Simulation summary

Task: estimate the r2SCAN+rVV10 result for Cl6Cs2Pu in P-3m1, trigonal.
Answer: net magnetization 0.44 μB/atom

Q: What does r2SCAN give for BiNa2S4Sb in P2/m, monoclinic (remark: without LO-TO splitting)?
A: The highest Γ-point phonon frequency is 261 cm-1.

Task: estimate the r2SCAN+rVV10 result for BeS in P63mc, hexagonal.
Answer: highest Γ-point phonon frequency without LO–TO splitting 654 cm-1, ν (strongest IR line) 571 cm-1, fraction of the total IR intensity in the strongest line 65 %, maximum IR mode intensity 732 km/mol per formula unit and volume-normalised total infrared band strength 39.36 km/mol per Å³

Task: estimate the r2SCAN result for Lu3MgRu2 in P4/mmm, tetragonal.
Answer: cell volume per atom 21.0 Å^3/atom

Task: estimate the HSE06 result for As3Cl2NaO4 in P1, triclinic.
Answer: calculated smallest direct band-gap energy Eg,dir 3.72 eV

Q: What does HSE06 give for Ba2CrF2O4 in C2, monoclinic?
A: The calculated smallest direct band-gap energy Eg,dir is 4.51 eV.

Task: estimate the PBEsol result for Be4NiZr in P-6m2, hexagonal.
Answer: formation energy per atom -0.34 eV per atom

Q: What does r2SCAN give for La3NiPd4 in P-6?
A: The density ρ is 8.59 g/cm3, the formation energy with respect to competing phases is 37 meV atom⁻¹, the cohesive energy per atom is 4.84 eV per atom and the DOS(EF) is 0.42 per eV per atom.

Task: estimate the r2SCAN+rVV10 result for FHO in P212121, orthorhombic.
Answer: cell volume per atom 9.0 Å^3/atom

Q: What does r2SCAN+rVV10 give for LuMoN3 in Pna21, orthorhombic?
A: The cell volume per atom is 11.6 Å^3/atom.

Task: estimate the PBE result for Ba4CdSn6 in P-6m2, hexagonal.
Answer: density ρ 5.56 g/cm3, formation energy with respect to competing phases 40 meV atom⁻¹, cohesive energy per atom 3.06 eV per atom and DOS(EF) 0.53 per eV per atom

Q: What does the Bethe-Salpeter equation (on r2SCAN's bands) give for AgNO3 in R3m, rhombohedral?
A: The total oscillator strength f_tot of the first bright exciton is 0.14 per nm³, the singlet–triplet energy gap ΔEST is 326.0 meV, the lowest bright exciton oscillator strength for optimally polarised light is 0.2 per nm³, the BSE binding energy of the lowest singlet exciton is 2.042 eV and the energy offset ΔE of the lowest optically bright exciton from the lowest singlet state is 968 meV.

Q: What does r2SCAN+rVV10 give for Ac3B2La3N7 in Cm, monoclinic?
A: The current spin polarisation (positive for majority spin) is 0.0 %, the rms Fermi velocity is 4.14 10⁵ m/s, the lowest plasma frequency ωp along any direction is 0.43 eV, the resistivity–mean free path product is 112.3 10⁻¹⁶ Ω m², the ρ × λ (best axis) is 43.6 10⁻¹⁶ Ω m² and the product of bulk resistivity and mean free path along the least favourable axis is 953.3 10⁻¹⁶ Ω m².

Q: What does r2SCAN+rVV10 give for As4OsPd in Pc, monoclinic?
A: The calculated band gap Eg is 0.22 eV.

Q: What does r2SCAN+rVV10 give for LiScZn4 in Pmmm, orthorhombic?
A: The net magnetization is 0.00 μB/atom.

Q: What does r2SCAN give for IIn in Cmcm, orthorhombic?
A: The net magnetization is 0.00 μB/atom.